DFT results

BaMg7Zn56O64 (Cm) by r²SCAN => mean atomic volume 12 Å³ per atom
platinum tin selenide PtSnSe (P2₁3), (2 1 0) surface by r²SCAN => surface energy γ 1.0 J m⁻²
palladium germanide Pd₄Ge (P-1), (2 2 1) surface by r²SCAN => surface energy γ 1.3 J m⁻²
calcium tin oxide Ca₃Sn₂O₇ (Cmc2₁) by r²SCAN (remark: without LO-TO splitting) => top zone-centre optical mode 712 cm-1